| formula | space group | case | functional | remark | result |
|---|---|---|---|---|---|
| monoclinic ZrO2 | P2_1/c | Au atom occupying a Zr lattice site, q = +1 | DFT-r2SCAN | such values missed their lab check, which had only other elements | initial-state ΔBE(Zr 3d) vs. defect-free crystal (single atom at r = 3.2 Å from defect center) 0.22 eV; initial-state Zr 3d BE shift vs. pristine bulk (one atom at 3.4 Å from the defect center, lower-valued of 2 distinct environments there) 0.21 eV; Zr 3d BE(defective) − BE(pristine), initial state only, single atom, higher-valued of 2 kinds of site at 3.4 Å from the defect centre 0.31 eV; initial-state ΔBE(Zr 3d) vs. defect-free crystal (single atom at r = 3.5 Å from defect center) 0.18 eV; initial-state ΔBE(Zr 3d) vs. defect-free crystal (single atom at r = 3.6 Å from defect center) 0.07 eV; initial-state ΔBE(Zr 3d) vs. defect-free crystal (single atom at r = 3.7 Å from defect center) -0.04 eV |
| gaseous Se(NHMe)(NEtMe) | - | name: (ethylmethylamido)(methylamido)selenium | binary-encounter-Bethe (BEB) theory on Hartree-Fock orbitals with an ωB97M-V threshold | not checked against measurements | total electron impact ionisation cross-section at 70 eV 19.5 Å²; total electron impact ionisation cross-section at 100 eV 18.9 Å²; total electron impact ionisation cross-section at 200 eV 14.9 Å²; total electron impact ionisation cross-section at 500 eV 8.67 Å²; total electron impact ionisation cross-section at 1000 eV 5.24 Å² |